Simulation summary

PBEsol run on Ga3Al2AsSb4 (R3m), [0001] axis strained uniaxially by -2.4% finished: atomic volume = 27.3 Å3/atom
r2SCAN run on Cd2Zn2S3Te (R3m) finished: lowest optical-branch frequency at the BZ center (negative for an imaginary mode) = 22.87 cm^-1